Calculations on SnSi2 in P3m1 with GFN1-xTB (tight binding) yield a volume of 25.4 Å³ per atom.

Calculations on BaLa5S8 in I-4 with DFT (PBEsol) yield a volume of 23.6 Å³ per atom.